First-principles data

When S at the symmetric (101̄1)[12̄10] tilt GB in Ru (hcp) (replacing Ru, 7.6 solute atoms per nm²) is calculated with DFT (r2SCAN) (remark: the solute changed the boundary's structure), the shortest S-Ru distance is 2.19 Å, the shortest S-S distance is 2.70 Å, the Bader charge of the S solute is -0.46 e and the expansion normal to the boundary, relative to the clean one is -0.18 Å.
We ran DFT (r2SCAN) on Σ3 (111)[11̄0] symmetric tilt grain boundary of CsCl-structured RuAl with substitutional S on Ru sites (boundary loaded with 1.62 solute atoms per nm²) and found that its shortest S-Ru distance is 2.28 Å, its shortest S-Al distance is 2.52 Å, its Bader charge of the S solute is -1.22 e and its expansion normal to the boundary, relative to the clean one is 0.01 Å.